Q: What does r²SCAN+rVV10 give for triclinic NbS2Br2 (P-1, No. 2) (600 K)?
A: The κ_L is 2.4 W m-1 K-1, the lattice thermal conductivity without isotope scattering is 2.4 W m-1 K-1, the lattice thermal conductivity at a crystallite size of 100 nm is 1.9 W m-1 K-1, the lattice thermal diffusivity is 1.5 mm²/s, the volumetric heat capacity at constant volume is 1.64 MJ/(m³ K) and the anharmonic phonon linewidth as a percentage of phonon frequency (weighted by heat capacity) is 3.2.

Q: What does r²SCAN give for hexagonal Mo4Zr9O3 (P6_3/mmc, No. 194)?
A: The mean on-site force constant Φ_ii of Zr is 169 N/m, the mean on-site force constant Φ_ii of Mo is 188 N/m and the mean on-site force constant Φ_ii of O is 149 N/m.